DFT (r2SCAN) gives cleavage on the (11-20) plane of SiC (P63mc) (4H polytype, cut between atomic planes 1.54 Å apart, with Si and C outermost on both sides) (remark: on a k-mesh that may miss the band edges) a calculated band gap (at a rigid opening of 0.15 Å) of 2.56 eV, a calculated band gap (at a rigid opening of 0.3 Å) of 2.44 eV, a calculated band gap (at a rigid opening of 0.45 Å) of 2.25 eV, a calculated band gap (at a rigid opening of 0.56 Å) of 2.11 eV, a calculated band gap (at a rigid opening of 0.6 Å) of 2.04 eV and a calculated band gap (at a rigid opening of 0.8 Å) of 1.71 eV. HSE06 on r²SCAN geometries predicts that AlAs (F-43m) (in shear on (110) along [1-10], other stresses relaxed) (remark: on a coarse k-mesh that may miss the band edges) has a band gap (at r2SCAN's highest stress) of 0.00 eV. HSE06 on r²SCAN geometries gives an ordered alloy with Ge substituting for 1 of 8 Ga atoms in GaN (P63mc) (wurtzite structure, neutral Ga7GeN8 cell of symmetry P3m1, in tension along [0001], other stresses relaxed) (remark: on a coarse k-mesh that may miss the band edges) a band gap (from the highest filled to the lowest empty level, so zero if the guest adds carriers, at r2SCAN's highest stress) of 0.00 eV. DFT (r2SCAN) predicts that decohesion at a (100) layer of antimony atoms substituting for silicon in Si (Fd-3m) (1.69 Sb per nm² or 1 per 4 primitive cells of the plane, neutral cell, cut between atomic planes 1.36 Å apart) (remark: on a k-mesh that may miss the band edges) has a calculated band gap (at a rigid opening of 0.25 Å) of 0.00 eV, a calculated band gap (at a rigid opening of 0.45 Å) of 0.00 eV, a calculated band gap (at a rigid opening of 0.57 Å) of 0.00 eV, a calculated band gap (at a rigid opening of 0.65 Å) of 0.00 eV, a calculated band gap (at a rigid opening of 0.9 Å) of 0.00 eV and a calculated band gap (at a rigid opening of 1.4 Å) of 0.00 eV.